First-principles data

Crystal  Case  Theory  Remark  Result
amorphous SiO2 with 4.1 OH groups/nm²  Cl atom (in ClHHfO; bonded to Hf; accepting an H bond from O) of the adsorbed product of the step (O)2HfCl2* + H2O → (O)2HfCl(OH)* + HCl (earlier: HfCl4 binds at O-H and loses Cl as HCl, then the grafted group loses Cl as HCl to another O-H), θ = 0.69 nm⁻²  r2SCAN on r2SCAN+rVV10 geometries  one small patch, and a learned potential made the glass; the surface is metastable, as it has a lower form; the product may have lower forms  Bader charge of Cl (ground state) -0.70 e; Bader charge of Cl (with the core hole, counting its charge) 0.07 e; adsorbate's gain of Bader electrons with the core hole (which overstates the charge transfer) 0.21
H_i near the pseudomorphic Si0.75Ge0.25/Si(001) interface  1.3 Å from interface 1 inside Si0.75Ge0.25, charge-dependent bonding: 2 Si at +1, 1 Si at -1  r2SCAN meta-GGA  one site in one model; its depth differs with its charge; the same calculation in HSE06 missed its lab check  effective correlation energy U (charge 0) -0.17 eV
O interstitial solute at the 22° (10 -9 -1 7)/(5 -11 6 7) asymmetric GB in hcp-Ru  stability rank 11 (of 136 sites, from the most stable down) by ML interatomic potential, 0.84 solute atoms per nm² of area  r2SCAN + Landauer transport  this method missed its lab check on pure metals' clean boundaries; the solute changed the boundary's structure  specific resistance added to the clean boundary's 0.009 fΩ m²; specific resistance 0.671 fΩ m²; mean electron reflection probability (incident from the (10 -9 -1 7) grain) 51.0 %; mean electron reflection probability (incident from the (5 -11 6 7) grain) 52.2 %; Landauer conductance per area 0.7689 ×10¹⁵ S/m²
hydroxylated monoclinic HfO2(-111) surface (2.3 terminal OH/nm², 2.3 bridging OH/nm²)  N atom (in C2H7N, which has no bond to the surface; bonded to H and 2 C) of reacted Hf(NMe2)4 (split into C6H18HfN3 (on Hf and O) and C2H7N (with H from the slab, with no bond to the surface)), θ = 0.76 nm⁻²  HSE06 ΔSCF on r2SCAN+rVV10 geometries  its lab check passed, but had no case like this; other products may be lower  core-level N 1s binding energy (from the vacuum level of the adsorbate-free surface, calibrated to one measured line) 404.16 eV